Simulation summary

r²SCAN, initial state alone predicts that K2Ca9Ni6Ru18P24 [Cmm2] (element: P) has a mean initial-state estimate of the P 2p3/2 binding energy of 128.93 eV and a range of the initial-state estimates of P 2p3/2 over the sites of 0.86 eV.